Compound; Case; Functional; Remark; Result
transfer of one hydrogen atom from adsorbed C₂H₆ to the Mo/N-terminated β-Mo₂N(001) surface to leave adsorbed C₂H₅; -; optB88-vdW//rev-vdW-DF2; not checked against measurements; Δ_rE for separately adsorbed species -0.01 eV
amorphous Al₂O₃ surface bearing 7.2 OH groups per nm²; "reaction O-[C4H12NSi]* + Mo(NMe2)4 → O-Mo(NMe2)3* + [C4H12NSi]NMe2 (Mo(NMe2)4 = tetrakis(dimethylamido)molybdenum) at a full inhibitor layer of bis(dimethylamino)dimethylsilane (bound by SiMe2(NMe2)2 + H* → SiC4H12N* + C2H7N; 1.8 per nm²), 1.11 nm² supercell"; HSE06-D3(BJ)//r2SCAN+rVV10; "not checked against measurements; one patch of a glass that a learned potential made; the slab has a lower form"; overall reaction energy, separated reactants to separated products 0.86 eV
CH₃CH(CH₂)CH₃_ad → CH₃CH(CH)CH₃_ad + H_ad on Al-terminated γ-TiAl (110); -; r2SCAN+rVV10//rev-vdW-DF2; "not checked against measurements; the slab's lower magnetic state isn't used"; Δ_rE for separately adsorbed species -0.63 eV
CHNH₂* → NH₂* + CH* on Rh(111); -; optB88-vdW//rev-vdW-DF2; not checked against measurements; Δ_rE for separately adsorbed species -0.41 eV